DFT results

Formula, Symmetry, Functional, Remark, Formation energy [eV/atom], experiment
AcHO2, "P21/m, #11", DFT-PBEsol, -, -2.59, -
ScZr2P, Cmcm, DFT (LDA), doubtful: it includes the strain energy of another functional's geometry, -0.86, -
FeCo3B4, "Cmc21, #36", OFR2, doubtful: it includes the strain energy of another functional's geometry, -0.37, -
Ba4Ir2O9, "P-3m1, #164", MACE-MPA-0 (machine-learned potential), -, -1.98, -
double perovskite NaBa2O6I, -, WC, -, -1.88, -
La4Ag6CuNi, "Fmm2, #42", DFT-PBEsol, -, -0.23, -
PdPtSi2, "Pmn21, #31", MACE-MPA-0 (machine-learned potential), -, -0.63, -
Sc5NiAg4, "P4/mmm, #123", DFT-PBEsol, -, -0.33, -
Sc4BBi2, "I4/mmm, #139", DFT-PBEsol, -, -0.67, -
Ta3WCo6, "P1, #1", PET-OMat-S (machine-learned potential), -, -0.13, -
Lu12AsPS8, "Amm2, #38", DFT-r2SCAN, -, -1.82, -
Cu3Sc3SiSe8, "P-4, #81", PET-OMat-S (machine-learned potential), -, -0.85, -
Ba2Ca7Se3Te6, "Cm, #8", MS1, doubtful: it includes the strain energy of another functional's geometry, -1.87, -
MgPb4Se5, C2/m, r2SCAN+SOC, doubtful: it includes the strain energy of another functional's geometry, -0.72, -
YbAl2Si2, "P-3m1, #164", DFT-HSE06, doubtful: it includes the strain energy of another functional's geometry, -0.33, -
Ni3Fe2Cu3, "Cmmm, #65", DFT-PBEsol, -, 0.08, -
Mo2OsTe4, "P-1, #2", DFT-PBEsol, -, -0.25, -
YNiZn3, "P21/m, #11", SevenNet-l3i5 (machine-learned potential), -, -0.36, -
NbWS3Se, "P21/m, #11", r2SCAN+rVV10+SOC, doubtful: it includes the strain energy of another functional's geometry, -1.04, -
Ag2FeSnSe4, Pmn21, PET-OMat-S (machine-learned potential), not the ground state, -0.21, "Ag2FeSnSe4 (phase not stated): formation enthalpy -251.8 kJ/mol (298 K, first of two phase regions, EMF of galvanic cells)"
Mg2SiGeP2As2, "C2, #5", DFT-PBEsol, -, -0.30, -
CsNa2H3, Immm, DFT (LDA), doubtful: it includes the strain energy of another functional's geometry, -0.14, -
Ca4H7F, P-43m, TM, -, -1.04, -
LaYInGa, "P4mm, #99", DFT-r2SCAN, -, -0.64, -
BeOsSi, "I4mm, #107", DFT-PBEsol, -, -0.52, -
Mg3Y3Cu2Ga, "P-62m, #189", DFT-HSE06, doubtful: it includes the strain energy of another functional's geometry, -0.30, -
P2Se3, P21/c, PET-OMat-S+D3(BJ) (machine-learned potential), doubtful: it relaxed to a cell whose proportions differ from the given one's by over 8%, -0.02, -
ZrPt4HgAu3, "Fmm2, #42", r2SCAN-L, doubtful: it includes the strain energy of another functional's geometry, -0.25, -
MoCr8, I4/mmm, DFT-PBEsol, -, 0.04, -
Hf2SnS5Se, "Cm, #8", DFT (LDA), doubtful: it includes the strain energy of another functional's geometry, -1.22, -
Zr3Fe, "P4/mmm, #123", DFT-r2SCAN, doubtful: it includes the strain energy of another functional's geometry, 0.02, -
Cu2Al, "Cmcm, #63", DFT (LDA), doubtful: it includes the strain energy of another functional's geometry, -0.22, "Cu2Al (γ): formation enthalpy -68.9 kJ/mol, or -0.238 eV/atom"